First-principles data

| Compound | Symmetry | System | Method | Remark | Result |
|---|---|---|---|---|---|
| InGaZnO4 | P2/m | complex formed by a zinc-on-gallium antisite and a substitutional hafnium impurity at the indium site (Zn_Ga–Hf_In), Ga/Zn row ordering, q = +1, S = 1/2, In site with 6 O neighbors at 2.19 Å on average, near-Cs symmetry | PBEsol on HSE06 geometries | not a gapped ground state in this method | total spin population on the Ga atoms -0.01 electrons; total spin population on the Hf atoms 0.00 electrons; total spin population on the In atoms 0.00 electrons; total spin population on the O atoms 0.91 electrons; total spin population on the Zn atoms 0.10 electrons |
| β-Ga2O3 | C2/m | complex formed by a substitutional magnesium impurity at the gallium site and a substitutional indium impurity at the gallium site (Mg_Ga–In_Ga), 0 charge state, spin-1/2, at Ga sites with 6 and 6 O neighbors at average distances of 2.00 and 2.00 Å respectively, near-C1 symmetry | DD-PBE0 on HSE06 geometries | - | total spin population on the Ga atoms -0.01 electrons; total spin population on the In atoms 0.00 electrons; total spin population on the Mg atoms 0.00 electrons; total spin population on the O atoms 1.02 electrons |
| HfZrO4 | Pc | complex formed by a substitutional nitrogen impurity at the oxygen site and a substitutional gallium impurity at the hafnium site (N_O–Ga_Hf), polar orthorhombic phase, alternating Hf/Zr (001) layers, charge state -1, S = 1/2, O site coordinated by 2 Hf and 1 Zr (average distance 2.11 Å), approximately C1 symmetry | PBEsol on HSE06 geometries | this charge is never the stable one | total spin population on the Ga atoms -0.01 electrons; total spin population on the Hf atoms 0.00 electrons; total spin population on the N atoms 0.80 electrons; total spin population on the O atoms 0.21 electrons; total spin population on the Zr atoms -0.01 electrons |
| wurtzite GaN | - | substitutional palladium impurity at the gallium site (Pd_Ga), q = 0, S = 3/2, approximately C_3v symmetry | DD-PBE0 on HSE06 geometries | - | total spin population on the Ga atoms 0.08 electrons; total spin population on the N atoms 1.51 electrons; total spin population on the Pd atoms 1.42 electrons |
| zinc-blende GaP | F-43m | complex formed by a gallium vacancy and a substitutional sulfur impurity at the phosphorus site (V_Ga–S_P), spin-1/2 center with charge -1, near-Cs symmetry | r²SCAN on HSE06 geometries | - | total spin population on the Ga atoms 0.09 electrons; total spin population on the P atoms 0.90 electrons; total spin population on the S atoms 0.01 electrons |
| monoclinic ZrO2 | P21/c | complex formed by an oxygen vacancy and a substitutional gallium impurity at the zirconium site (V_O–Ga_Zr), net charge 0, electron spin 1/2, host O site with 3 bonds to Zr averaging 2.09 Å, symmetry close to C1 | PBEsol on HSE06 geometries | this charge is never the stable one | total spin population on the Ga atoms 0.12 electrons; total spin population on the O atoms 0.35 electrons; total spin population on the Zr atoms 0.53 electrons |